Computed values

DD-PBE0 on HSE06 geometries gives vanadium (V, which isn't a vacancy) on Si's site in Si2N2O (Cmc21) (charge -2, spin 3/2, about C1 symmetry) an integrated spin density summed over all N sites of 0.20 electrons, an integrated spin density summed over all O sites of 0.07 electrons, an integrated spin density summed over all Si sites of 0.09 electrons and an integrated spin density summed over all V sites of 2.64 electrons.